AlN (Fm-3m) by PBEsol → bulk modulus K 263 GPa; vs experimental value: bulk modulus = 221 GPa (rocksalt)
NbSe₂, 2D sheet by PBE → density of states N(E) averaged over approximately E_F ± 0.2 eV 0.700 states/eV per atom, mean 2D Young's modulus 71.99 N/m